Computed values

Compound; Symmetry; System; Functional; Result; measured
LiMn2InTe4; I-42m; neutral Mn vacancy, 32-atom cell, from the pure elements; r2SCAN; defect formation energy 2.72 eV; -
3C-SiC; #216; -; CHGNet 0.3.0 (machine-learned potential); "longitudinal speed of sound in a polycrystal 9.364 km/s; transverse speed of sound in a polycrystal 3.736 km/s; elastic Debye temperature 575.7 K"; "longitudinal speed of sound 11.2 km/s (cubic), Debye temperature 1200 K (3C, 300 K); SiC (phase not stated): transverse speed of sound 7.49 km/s"